We ran r2SCAN on HSE06 geometries on interstitial O next to interstitial O in β-Ga2O3 (C2/m) (charge -1, spin 1/2, about Ci symmetry, nucleus: Ga with 6 O at 1.94 to 2.11 Å, 4.26 Å from the atom with the most spin, mean of 2 alike) (remark: this charge is never the stable one) and found that its quadrupole coupling eQVzz/h of ⁶⁹Ga is -13.4 MHz and its net spin on the atom (in its Voronoi cell) is 0.002 electrons. When the F–H complex (F(i)–H(i)) in wurtzite GaN (P63mc) (charge +1, spin 1/2, about C1 symmetry, nucleus: Ga with 4 N at 1.92 to 1.95 Å, 4.38 Å from the atom with the most spin) is calculated with r2SCAN on HSE06 geometries (remark: a lower, rearranged state exists), the quadrupole coupling eQVzz/h of ⁶⁹Ga is 5.06 MHz and the net spin on the atom (in its Voronoi cell) is 0.004 electrons. We ran HSE06 on a Li atom occupying a Zn lattice site (LiZn) in monoclinic ZnGaInO4 (P2/m) (Ga and Zn ordered in rows, charge 0, spin 1/2, about C1 symmetry, nucleus: Ga with 5 O at 1.87 to 2.12 Å, 1.91 Å from the atom with the most spin) (remark: the sign means little, as η is near 1) and found that its quadrupole coupling eQVzz/h of ⁶⁹Ga is -12.7 MHz and its field-gradient asymmetry η is 0.96.